Calculated properties

DFT-LDA run on tetragonal Cu₂STe (#99), ultrathin sheet, 3-layer-thick film (remark: doubtful) finished: work function = 6.1 eV